Calculated properties

Nb3Mo2Tc3 (Pmmm) / r2SCAN meta-GGA / volume per atom: 15.9 A^3/atom
Zn2SnAs2Se (I-4m2) / r2SCAN meta-GGA / volume per atom: 24.4 A^3/atom